Calculated properties

## amorphous mixed oxide of indium, gallium and zinc in the atomic proportions 2:1:3, Zn atom (bonded to 4 O; 2.61 Å from the defect) (the lower in coupling of 2 such) at an O vacancy holding two H (charge +2; as one H on metal and a hydroxyl; the missing O was bonded to 3 In and 1 Zn; nearest metals In at 2.0 Å, Zn at 2.3 Å, In at 2.4 Å, In at 2.8 Å and Zn at 2.8 Å)
LAK on r2SCAN geometries results
remark: such values missed their lab check; a learned potential made the glass
⁶⁷Zn quadrupolar coupling constant C_Q: -10.4 MHz

## amorphous gallium-zinc oxide (1:2 Ga:Zn), Zn atom (bonded to 4 O; 3.63 Å from the defect) at an O vacancy (charge 0; the missing O was bonded to 1 Ga and 2 Zn; nearest metals Ga at 1.5 Å, Zn at 1.5 Å, Zn at 1.9 Å, Ga at 3.0 Å and Zn at 3.3 Å)
HSE06 on r2SCAN geometries results
remark: such values missed their lab check; a learned potential made the glass
⁶⁷Zn quadrupolar coupling constant C_Q: 26.0 MHz

## amorphous gallium-zinc oxide (2:1 Ga:Zn), Zn atom (bonded to 4 O; 3.14 Å from the defect) at interstitial H (charge -1; as H on metal; nearest metals Ga at 1.5 Å, Ga at 2.6 Å, Ga at 2.8 Å, Ga at 3.1 Å and Zn at 3.1 Å)
HSE06 on r2SCAN geometries results
remark: such values missed their lab check; a learned potential made the glass; usually not the lowest form at this charge; includes a lasting rearrangement of the glass; the sign means little, as η is near 1
⁶⁷Zn quadrupolar coupling constant C_Q: -16.5 MHz

## amorphous mixed oxide of indium, gallium and zinc in the atomic proportions 1:3:2, Zn atom (bonded to 3 O; 3.17 Å from the defect) at an O vacancy with one H 2.2 Å away (charge -1; as H on metal; the missing O was bonded to 3 Ga; the metals nearest to the vacant site are Ga at 1.6 Å, Ga at 1.6 Å, Ga at 2.5 Å, Ga at 3.2 Å and Ga at 3.3 Å)
r²SCAN results
remark: such values missed their lab check; a learned potential made the glass; metals trap two of the electrons, and in HSE06 such forms are almost never as stable as charge +1
⁶⁷Zn quadrupolar coupling constant C_Q: 49.7 MHz
asymmetry parameter η of the electric field gradient tensor: 0.62

## amorphous mixed oxide of indium, gallium and zinc in the atomic proportions 3:2:1, Zn atom (bonded to 4 O; 3.90 Å from the defect) at interstitial H (charge -1; as a hydroxyl; nearest metals Ga at 2.4 Å, In at 2.7 Å, Ga at 2.8 Å, Ga at 3.0 Å and Ga at 3.0 Å)
HSE06 on r2SCAN geometries results
remark: such values missed their lab check; a learned potential made the glass; metals trap two of the electrons, and in HSE06 such forms are almost never as stable as charge +1
⁶⁷Zn quadrupolar coupling constant C_Q: -24.3 MHz

## amorphous indium-zinc oxide (1:1 In:Zn), Zn atom (bonded to 4 O; 3.51 Å from the defect) at interstitial H (charge -1; as a hydroxyl; nearest metals Zn at 2.4 Å, Zn at 2.5 Å, Zn at 2.8 Å, Zn at 2.8 Å and Zn at 2.8 Å)
r²SCAN results
remark: such values missed their lab check; a learned potential made the glass; it may ionize in a larger cell; metals trap two of the electrons, and in HSE06 such forms are almost never as stable as charge +1
⁶⁷Zn quadrupolar coupling constant C_Q: 26.1 MHz
asymmetry parameter η of the electric field gradient tensor: 0.81

## amorphous mixed oxide of indium, gallium and zinc in the atomic proportions 1:3:6, Zn atom (bonded to 4 O at 1.92 to 2.05 Å), quenched sample no. 5, free of defects
LAK on r2SCAN geometries results
remark: such values missed their lab check; a learned potential made the glass
⁶⁷Zn quadrupolar coupling constant C_Q: 28.4 MHz

## amorphous InGaZnO4 cooled from the melt at 270 K/ps, Zn atom (bonded to 4 O; 2.93 Å from the defect) at an O vacancy with one H 4.6 Å away (charge +1; as H on metal; the missing O was bonded to 1 In and 3 Zn; the metals nearest to the vacant site are Zn at 1.9 Å, Zn at 2.3 Å, In at 2.6 Å, Zn at 2.9 Å and Ga at 3.2 Å)
LAK on r2SCAN geometries results
remark: such values missed their lab check; a learned potential made the glass; includes a lasting rearrangement of the glass; the sign means little, as η is near 1
⁶⁷Zn quadrupolar coupling constant C_Q: 24.4 MHz

## amorphous In-Zn oxide (In:Zn = 1:3), Zn atom (bonded to 5 O; 3.82 Å from the defect) at interstitial H (charge -1; as H on metal; nearest metals Zn at 1.6 Å, Zn at 1.9 Å, In at 2.2 Å, Zn at 3.0 Å and Zn at 3.1 Å)
r²SCAN results
remark: such values missed their lab check; a learned potential made the glass; usually not the lowest form at this charge
⁶⁷Zn quadrupolar coupling constant C_Q: 17.5 MHz
asymmetry parameter η of the electric field gradient tensor: 0.59

## amorphous gallium-zinc oxide (1:5 Ga:Zn), Zn atom (bonded to 4 O; 2.85 Å from the defect) at an O vacancy holding one H (charge +1; as H on metal; the missing O was bonded to 1 Ga and 3 Zn; nearest metals Zn at 1.9 Å, Ga at 2.0 Å, Zn at 2.0 Å, Zn at 2.4 Å and Zn at 3.1 Å)
LAK on r2SCAN geometries results
remark: such values missed their lab check; a learned potential made the glass
⁶⁷Zn quadrupolar coupling constant C_Q: -28.1 MHz

## amorphous indium-zinc oxide (1:2 In:Zn), Zn atom (bonded to 4 O; 2.50 Å from the defect) at interstitial H (charge -1; as H on metal; nearest metals Zn at 1.6 Å, Zn at 1.8 Å, Zn at 2.5 Å, In at 2.9 Å and Zn at 3.3 Å)
HSE06 on r2SCAN geometries results
remark: such values missed their lab check; a learned potential made the glass; usually not the lowest form at this charge
⁶⁷Zn quadrupolar coupling constant C_Q: 22.9 MHz

## amorphous mixed oxide of indium, gallium and zinc in the atomic proportions 1:1:2, Zn atom (bonded to 5 O; 2.77 Å from the defect) at interstitial H (charge -1; as a hydroxyl; nearest metals Zn at 2.5 Å, Ga at 2.5 Å, Zn at 2.6 Å, Ga at 2.7 Å and Zn at 2.8 Å)
HSE06 on r2SCAN geometries results
remark: such values missed their lab check; a learned potential made the glass; metals trap two of the electrons, and in HSE06 such forms are almost never as stable as charge +1; includes a lasting rearrangement of the glass
⁶⁷Zn quadrupolar coupling constant C_Q: 22.2 MHz

## amorphous gallium-zinc oxide (1:1 Ga:Zn), Zn atom (bonded to 4 O at 1.89 to 2.01 Å), quenched sample no. 4, free of defects
LAK on r2SCAN geometries results
remark: such values missed their lab check; a learned potential made the glass
⁶⁷Zn quadrupolar coupling constant C_Q: -18.3 MHz

## amorphous In-Ga-Zn oxide (In:Ga:Zn = 4:1:1), Zn atom (bonded to 5 O; to 4 O without the defect; 3.35 Å from the defect) at interstitial H (charge -1; as a hydroxyl; nearest metals Zn at 2.4 Å, In at 2.7 Å, In at 3.1 Å, Ga at 3.1 Å and Ga at 3.2 Å)
HSE06 on r2SCAN geometries results
remark: such values missed their lab check; a learned potential made the glass; it may ionize in a larger cell; metals trap two of the electrons, and in HSE06 such forms are almost never as stable as charge +1; includes a lasting rearrangement of the glass
⁶⁷Zn quadrupolar coupling constant C_Q: 16.1 MHz

## amorphous mixed oxide of indium, gallium and zinc in the atomic proportions 1:4:1, Zn atom (bonded to 4 O; 3.68 Å from the defect) at interstitial H (charge +1; as a hydroxyl; nearest metals Ga at 2.4 Å, Ga at 2.4 Å, Zn at 2.4 Å, Ga at 2.8 Å and Zn at 3.1 Å)
r²SCAN results
remark: such values missed their lab check; a learned potential made the glass
⁶⁷Zn quadrupolar coupling constant C_Q: 28.3 MHz
asymmetry parameter η of the electric field gradient tensor: 0.48

## amorphous In-Ga-Zn oxide (In:Ga:Zn = 2:1:2), Zn atom (with a share of the trapped electrons; neighbours O at 2.05, 2.07 and 2.13 Å; nearest metal Ga at 2.46 Å; 1.16 Å from the defect) at an O vacancy (charge 0; the missing O was bonded to 1 Ga and 3 Zn; nearest metals Zn at 1.2 Å, Ga at 1.9 Å, Zn at 2.3 Å, Zn at 2.6 Å and Zn at 3.6 Å)
r²SCAN results
remark: such values missed their lab check; a learned potential made the glass
⁶⁷Zn quadrupolar coupling constant C_Q: 31.0 MHz
asymmetry parameter η of the electric field gradient tensor: 0.32

## amorphous indium-zinc oxide (1:5 In:Zn), Zn atom (bonded to 4 O; 3.76 Å from the defect) at an O vacancy holding one H (charge -1; as H on metal; the missing O was bonded to 1 In and 3 Zn; nearest metals Zn at 1.8 Å, Zn at 2.0 Å, Zn at 2.2 Å, In at 2.7 Å and Zn at 3.0 Å)
HSE06 on r2SCAN geometries results
remark: such values missed their lab check; a learned potential made the glass; it may ionize in a larger cell; metals trap two of the electrons, and in HSE06 such forms are almost never as stable as charge +1; includes a lasting rearrangement of the glass
⁶⁷Zn quadrupolar coupling constant C_Q: 25.0 MHz

## amorphous indium-zinc oxide (2:1 In:Zn), Zn atom (bonded to 4 O at 1.88 to 2.08 Å), quenched sample no. 4, free of defects
r2SCAN with semicore states results
remark: such values missed their lab check; a learned potential made the glass
⁶⁷Zn quadrupolar coupling constant C_Q: 22.8 MHz

## amorphous mixed oxide of indium, gallium and zinc in the atomic proportions 5:1:6, Zn atom (neighbours O at 1.95, 2.01, 2.08, 2.09 and 2.33 Å; nearest metal Zn at 2.83 Å; 3.82 Å from the defect) at interstitial H (charge +1; as a hydroxyl; nearest metals In at 2.6 Å, Zn at 2.7 Å, In at 2.8 Å, In at 2.8 Å and Ga at 2.9 Å)
HSE06 on r2SCAN geometries results
remark: such values missed their lab check; a learned potential made the glass
⁶⁷Zn quadrupolar coupling constant C_Q: 30.8 MHz
asymmetry parameter η of the electric field gradient tensor: 0.54

## amorphous mixed oxide of indium, gallium and zinc in the atomic proportions 1:1:4, Zn atom (bonded to 5 O; 2.56 Å from the defect) at an O vacancy with one H 2.1 Å away (charge -1; as H on metal; the missing O was bonded to 1 Ga and 2 Zn; the metals nearest to the vacant site are Ga at 1.5 Å, Zn at 1.6 Å, Zn at 1.9 Å, Ga at 3.3 Å and Zn at 3.4 Å)
LAK on r2SCAN geometries results
remark: such values missed their lab check; a learned potential made the glass; it may ionize in a larger cell; metals trap two of the electrons, and in HSE06 such forms are almost never as stable as charge +1
⁶⁷Zn quadrupolar coupling constant C_Q: 20.0 MHz

## amorphous mixed oxide of indium, gallium and zinc in the atomic proportions 1:2:1, Zn atom (bonded to 5 O; 3.45 Å from the defect) at an O vacancy (charge +2; the missing O was bonded to 1 In and 2 Ga; nearest metals Ga at 2.0 Å, In at 2.4 Å, Ga at 3.0 Å, Ga at 3.1 Å and Ga at 3.2 Å)
r²SCAN results
remark: such values missed their lab check; a learned potential made the glass
⁶⁷Zn quadrupolar coupling constant C_Q: 13.9 MHz
asymmetry parameter η of the electric field gradient tensor: 0.32